First-principles data

Task: estimate the RPBE on r²SCAN geometries result for the inclusion of four hexagonally stacked layers on (111) in platinum (Pt) in Fm-3m (both interfaces combined) (remark: not checked against measurements).
Answer: fault energy 590 mJ/m²

Task: estimate the r²SCAN molecular dynamics result for one impact of a neutral 75 eV Ar atom on p(2×2)-reconstructed clean Si(100) with buckled dimers (normal incidence, aimed 0.1 Å from the topmost Si atom, impact parameters 0.10 Å to top-layer Si and 1.82 Å to Si lying 1.4 Å below the top, slab temperature 0 K, depth measured from the topmost host atom (negative above it)) (remark: one trajectory, not a mean).
Answer: gain in potential energy (at 375 fs) 17.97 eV and gain in potential energy (at 417 fs) 16.32 eV

Task: estimate the r2SCAN result for tetragonal (P42/nmc) HfO2 with uncompensated vacancies on 3.12% of the O sites (clamped to the polar phase's (001) plane at -2% biaxial strain, in its own lowest orientation, Hf32O62 cell) (remark: not checked against measurements; the tetragonal cell is distorted, and is tetragonal only on average).
Answer: mean optical permittivity 5.01

Q: What does PBEsol ΔSCF on r²SCAN+rVV10 geometries give for an N atom (bonded to 2 C and Ta; N-C 1.45 Å, N-Ta 2.08 Å) of intact adsorbed Ta(NMe2)5 on clean (111) surface of iridium (0.98 nm⁻² coverage) (remark: not checked against measurements; partly dissociated, with a bond stretched by over 18%; the hole is probably overscreened in this small cell; a charge-transfer final state, so the main line may lie higher)?
A: The core-level N 1s binding-energy shift (relative to N bonded to 2 C and Ta in gaseous Ta(NMe2)5, 1.45, 1.45 and 2.04 Å from its heavy neighbours, after adding the adsorbate-free surface's work function) is 0.51 eV.

Task: estimate the transition-state theory on ωB97M-V//r²SCAN+rVV10 result for the reaction O-H* + Ru(tmm)(CO)3 → O-Ru(CO)3(tmm·H)* (Ru(tmm)(CO)3 = tricarbonyl(trimethylenemethane)ruthenium) at a full inhibitor layer of trimethoxy(phenyl)silane (bound by SiPh(OMe)3 + H* → SiC8H11O2* + CH4O; 2.1 per nm²) on OH-terminated amorphous SiO2 (4.1 OH nm⁻²) (cell footprint 1.45 nm², gas pressure set to 10 Pa) (remark: not checked against measurements; one patch of a glass that a learned potential made; the slab has a lower form; with estimated vibrations).
Answer: Arrhenius activation energy of the reaction from the adsorbed state (250 °C) 1.45 eV, log10 of the rate constant of the reaction from the adsorbed state in s⁻¹ (250 °C) -2.1, log10 of the reverse rate constant in s⁻¹ (250 °C) 3.9 and log10 of the forward rate per site in s⁻¹, ignoring the reverse reaction (250 °C) -9.5

Task: estimate the HSE06 on r²SCAN geometries result for an O atom (bonded to 2 In and 1 Zn; to 3 In and 1 Zn without the defect; 2.95 Å from the defect) at an O vacancy (charge +2; the missing O was bonded to 1 In and 2 Zn; nearest metals Zn at 2.2 Å, Zn at 2.3 Å, In at 2.4 Å, Zn at 3.1 Å and In at 3.1 Å) in non-crystalline In–Ga–Zn oxide with [In]:[Ga]:[Zn] = 2:1:3 (remark: such values missed their lab check; a learned potential made the glass).
Answer: quadrupole coupling C_Q of ¹⁷O 5.83 MHz

Q: What does scalar-relativistic r²SCAN give for the Br–Ir pair (neutral atoms, isolated) (lowest-energy spin-unrestricted solution found)?
A: The expectation value of S² (0.8 Å apart) is 0.00, the expectation value of S² (0.9 Å apart) is 0.00, the expectation value of S² (1 Å apart) is 2.00, the expectation value of S² (1.1 Å apart) is 2.01, the expectation value of S² (1.2 Å apart) is 2.01 and the expectation value of S² (1.3 Å apart) is 2.01.

Q: What does optB88-vdW//rev-vdW-DF2 give for the reaction MoCl5(g) + 5/2 chd(g) → Mo(s) + 5/2 C6H6(g) + 5 HCl(g) (chd: 1,3-cyclohexadiene) (remark: this method missed its lab check, putting depositions too far uphill)?
A: The electronic reaction energy is 0.46 eV, the reaction free energy with each gas at 1 bar (200 °C) is -2.38 eV, the reaction free energy with each gas at 1 bar (300 °C) is -2.88 eV and the reaction free energy with each gas at 1 bar (400 °C) is -3.37 eV.

Q: What does HSE06 give for interstitial Ti in HfZrO4 in Cmmm (remark: a lower state may be missing; a charge may not be stable; the carriers may be the host's own; this method missed its lab check)?
A: The lowest stable charge is -2 e.

Task: estimate the PBE0-D3(BJ)/SMD//B3LYP-D4 with no outer waters and a literature proton hydration energy result for the dissociation of aqueous [Pt(OH)4(H2O)2] into H⁺ and [Pt(OH)5(H2O)]⁻ (remark: the same calculation in ωB97M-V/SMD missed its lab check; the method's mean absolute error on like measurements is 4.1 log units).
Answer: pKa at 25 °C 6.3

Task: estimate the r²SCAN ΔSCF result for the V_{N}–H_{i} complex in sinoite (disilicon dinitride oxide) (charge -2, atom: N with 3 Si at 1.68 to 1.93 Å, 2.5 Å from the defect) (remark: such values missed their lab check).
Answer: core-level N 1s binding-energy shift (relative to the perfect crystal) -2.48 eV, initial-state part of the N 1s shift (relative to the perfect crystal) -2.16 eV and final-state (screening) part of the N 1s shift (relative to the perfect crystal) -0.32 eV

Task: estimate the PBEsol on r²SCAN+rVV10 geometries result for Ba-alloyed SrHfO3 perovskite with 2 Ba on the Sr sublattice per 8 formula units (one quasi-random atomic arrangement, vanishing stress tensor, symmetry P21/m, pseudo-cubic axes a, b, c from shortest to longest) (remark: not checked against measurements).
Answer: mean Born effective charge of Ba along a 2.67 e, mean Born effective charge of Ba along b 2.74 e, mean Born effective charge of Ba along c 2.62 e, mean Born effective charge of Sr along a 2.49 e, mean Born effective charge of Sr along b 2.50 e and mean Born effective charge of Sr along c 2.65 e